Calculated properties

r²SCAN+rVV10 predicts that the reaction Ge-S + H2S → Ge-SH + H-S of one molecule with one Ge-S bond in amorphous GeS2 (at one 2.26 Å bond picked as typical, with the attacked Ge bonded to 4 S, and the leaving S to 2 Ge at an angle of 82° to the bond, in the product) (remark: a learned potential made the glass) has a Bader charge on the attacked Ge atom of 1.40 e, a partial charge (Bader) on the leaving S of -0.28 e, a net Bader charge on the reacting molecule's S of -0.36 e and a transferred-H Bader charge of -0.02 e.

r²SCAN+rVV10 gives the reaction Ge-Se + NH3 → Ge-NH2 + H-Se of one molecule with one Ge-Se bond in glassy GeSe (at one 2.4 Å bond picked as typical, with the attacked Ge bonded to 2 Se and 2 Ge, and the leaving Se to 2 Ge at an angle of 96° to the bond, before the molecule comes) (remark: a learned potential made the glass) a Bader charge on the attacked Ge atom of 0.44 e and a partial charge (Bader) on the leaving Se of -0.52 e.

r²SCAN+rVV10 gives the reaction Ge-Se + H2 → Ge-H + H-Se of one molecule with one Ge-Se bond in glassy GeSe2 (one 2.4-Å bond, selected as giving a low product energy, whose attacked Ge carries 4 Se and whose leaving Se carries 2 Ge set at 79° to the bond, molecule beside it prior to reaction) (remark: a learned potential made the glass) a Bader charge on the attacked Ge atom of 0.98 e, a partial charge (Bader) on the leaving Se of -0.51 e, a Bader charge of the molecule-derived attacking H of -0.04 e and a transferred-H Bader charge of 0.01 e.